BiInSe3, neutral Se vacancy (next to 3 Bi and 3 In) in a sheet, 35-atom cell by PBE (remark: doubtful) → EA 4.39 eV
(11-20) ordered Cd0.5Zn0.5S surface (space group R3m), 8.0 Å slab by PBE → EA 4.10 eV